Compound & Symmetry & System & Method & Remark & Result \\
\hline
diamond (carbon) & - & silicon-vacancy complex, charge 0, spin 1, about D3d symmetry, nucleus: C with 4 C at 1.54 to 1.56 Å, 2.49 Å from the atom with the most spin, mean of 6 alike & r2SCAN on HSE06 geometries & - & atomic spin population (Voronoi partitioning) 0.015 electrons \\
zincblende carborundum & - & zinc-for-silicon substitution, 3C polytype, charge -1, spin 1/2, about C3v symmetry, nucleus: Si with 4 C at 1.86 to 1.90 Å, 1.86 Å from the atom with the most spin, mean of 3 alike & DD-PBE0 on HSE06 geometries & - & atomic spin population (Voronoi partitioning) 0.005 electrons \\
monoclinic zirconium(IV) oxide & - & niobium-for-zirconium substitution complexed with a fluorine-for-oxygen substitution, charge 0, spin 1, on the O site with 3 Zr at a mean 2.09 Å, about C1 symmetry, nucleus: F with 2 Zr at 2.15 to 2.26 Å and 1 Nb at 2.22 Å, part of the defect, 2.22 Å from the atom with the most spin & PBEsol on HSE06 geometries & - & atomic spin population (Voronoi partitioning) 0.057 electrons \\
wurtzite aluminium nitride & P6$_3$mc, #186 & hafnium-for-aluminum substitution complexed with a boron-for-aluminum substitution, charge 0, spin 1/2, about C1 symmetry, nucleus: Hf with 5 N at 2.06 to 2.82 Å, part of the defect and with the most spin & HSE06 & - & atomic spin population (Voronoi partitioning) 0.402 electrons; site-projected net spin of s character (PAW sphere) 0.004 electrons; p-orbital spin population in the atom's PAW sphere 0.006 electrons; d-orbital spin population in the atom's PAW sphere 0.305 electrons \\
ordered Hf$_{0.5}$Zr$_{0.5}$O$_2$ & Pc, #7 & chromium-for-hafnium substitution, polar orthorhombic phase, Hf and Zr in alternate (001) planes, charge -1, spin 3/2, about C1 symmetry, nucleus: Hf with 7 O at 2.04 to 2.26 Å, 3.43 Å from the atom with the most spin & r2SCAN on HSE06 geometries & - & atomic spin population (Voronoi partitioning) 0.002 electrons \\
HfO2 & Pca21 & Sc on Hf's site next to Zr on Hf's site, charge 0, spin 1/2, about C1 symmetry, nucleus: Hf with 7 O at 2.02 to 2.25 Å, 2.25 Å from the atom with the most spin & r2SCAN on HSE06 geometries & the electron may be partly the host's own & atomic spin population (Voronoi partitioning) -0.012 electrons \\
diamond cubic elemental silicon & Fd$\bar{3}$m, #227 & tin substitutional complexed with a gold substitutional, charge +1, spin 1, about C3v symmetry, nucleus: Si with 4 Si at 2.36 to 2.37 Å, 5.73 Å from the atom with the most spin, mean of 3 alike & r2SCAN on HSE06 geometries & the ground state is unsure & atomic spin population (Voronoi partitioning) 0.023 electrons \\
diamond-cubic germanium & Fd$\bar{3}$m, #227 & platinum substitutional, at the measured lattice, charge -1, spin 1/2, about Cs symmetry, nucleus: Ge with 1 Pt at 2.39 Å and 3 Ge at 2.44 to 2.49 Å, 2.39 Å from the atom with the most spin, mean of 2 alike & DD-PBE0 on HSE06 geometries & sensitive to the k-mesh & atomic spin population (Voronoi partitioning) 0.103 electrons \\
alpha-quartz silicon(IV) oxide & P3$_2$21, #154 & interstitial copper atom complexed with a sulfur-for-oxygen substitution, charge 0, spin 1/2, about C1 symmetry, nucleus: Si with 3 O at 1.63 to 1.66 Å, 1 Cu at 2.26 Å and 1 S at 2.42 Å, 2.26 Å from the atom with the most spin & DD-PBE0 on HSE06 geometries & this charge is never the stable one & atomic spin population (Voronoi partitioning) 0.222 electrons \\
rutile SnO2 & P42/mnm & N on O's site next to Zn on Sn's site, charge 0, spin 1/2, about C1 symmetry, nucleus: Sn with 6 O at 2.02 to 2.27 Å, 3.12 Å from the atom with the most spin & r2SCAN on HSE06 geometries & - & atomic spin population (Voronoi partitioning) 0.011 electrons \\
zinc-blende InP & F-43m & In on P's site, charge 0, spin 1, about C3v symmetry, nucleus: P with 4 In at 2.53 to 2.56 Å, 4.34 Å from the atom with the most spin, mean of 3 alike & r2SCAN on HSE06 geometries & - & atomic spin population (Voronoi partitioning) 0.030 electrons \\
zincblende gallium monophosphide & - & gallium vacancy complexed with a tellurium-for-phosphorus substitution, charge +1, spin 3/2, about C3v symmetry, nucleus: Te with 3 Ga at 2.68 Å, part of the defect, 3.52 Å from the atom with the most spin & HSE06 & the ground state is unsure & atomic spin population (Voronoi partitioning) 0.154 electrons; site-projected net spin of s character (PAW sphere) 0.028 electrons; p-orbital spin population in the atom's PAW sphere 0.107 electrons; d-orbital spin population in the atom's PAW sphere 0.008 electrons \\